Calculated properties

Compound; Space group; System; Method; Remark; Mean electron effective mass [m_e]
hexagonal Al₃B₅N₈; P6̄m2; -; LDA; -; 1.07
rhombohedral K₃TaSeTe₃; R3m; -0.5% strain applied along the [0001] axis; PBEsol; -; 0.95
monoclinic Cd₄GeSiO₈; P2/m; (010) in-plane biaxial strain of +1.6%; MGGAC; -; 0.21
rhombohedral Ag₂TiCl₆; R3̄; -; r²SCAN+D3(BJ); doubtful; 1.98
tetragonal SrSnO₃; -; (001) in-plane biaxial strain of +3%; HSE06; -; 0.27
rhombohedral LuZn₂SbO₆; R3; -; HSE06; -; 0.30
orthorhombic CdP₂; -; (100) in-plane biaxial strain of -1%; r2SCAN; -; 0.50
monoclinic Pb₅Te₂I₆; C2/m; -; rev-vdW-DF2; -; 0.49
CdI2-type SiS₂; -; [0001]–[112̄0] shear strain: +6.75%; HSE06+D3; -; 0.37
LaAlP2O6; R-3m; at 15 GPa; r2SCAN; doubtful; 2.99
Cs2H2Te; C2/c; +2% biaxial strain in the (010) plane, other dimensions held; r²SCAN+rVV10; -; 0.59
Cd3Be2STe4; Cm; +3% shear strain between [010] and [100]; r2SCAN; -; 0.17
C26H12Se8; P-1; on the lattice of C26H12S8; HSE12; -; 2.36
ZrTi3O8; Pm; +2.4% uniaxial strain along [010]; r²SCAN+rVV10; doubtful; 4.00
triclinic C₁₂H₂₄N₂S₂; P1̄; -; HSE06+D3; -; 3.20
monoclinic C₂I₄O₂Pt₂; C2/c; at 2 GPa; rVV10; doubtful; 1.37
monoclinic C₆Cl₄S₄; P2₁/c; +2.4% strain applied along the [001] axis; HSE06+D3(BJ); -; 1.26
monoclinic GaAlBSb₃; Cc; P1 configuration, 71% heteroatomic pairs; r2SCAN; -; 0.28
rhombohedral KNbO₃; -; (112̄0) in-plane biaxial strain of -1.5%; r2SCAN; -; 0.51
triclinic Ta₂O₅; P1̄; in the unit cell of V₂O₅; LMBJ; -; 1.38
Li2YAsO4; P2/m; -; r2SCAN; doubtful; 0.63
trigonal Sr₃Mg₂Cu₂As₄; P3̄m1; -; r²SCAN+rVV10; -; 0.64
alpha-O; C2/m; at 4.5 GPa; HISS; -; 1.37
orthorhombic Lu₃NbO₇; Pnma; -; SOGGA11; doubtful; 2.83
hemusite (Cu₆SnMoS₈); -; -; PBEsol; -; 0.15
monoclinic Sc₃GaAl₂N₆; Cm; ε = +1.6% along [001], all other strain components zero; BLYP; -; 0.85
monoclinic C₄Se₆; P2₁/c; -; r²SCAN+D3(BJ); doubtful: it relaxed to a cell whose proportions differ from the given one's by over 8%; 1.34
RuInF6; R-3m; -; HSE06; not the ground state; 0.73
orthorhombic Sr₂Ta₂O₇; Cmc2₁; (001) in-plane biaxial strain of +3%; r2SCAN; -; 0.83
tetragonal SrCuSCl; P4/nmm; -; PBEsol; -; 0.40
rhombohedral ZnSc₂SnO₆; R3; -; LDA; -; 0.44
β-FeSi₂; -; -3% biaxial strain in (010), no Poisson relaxation; mTASK; -; 3.87